DFT results

Within r2SCANh, Hg₂TeSe (space group No. 115) (remark: doubtful: it includes the strain energy of another functional's geometry) is found to have a HgSe–HgTe mixing energy (F4̄3m endmembers as reference) of 10.29 meV/atom.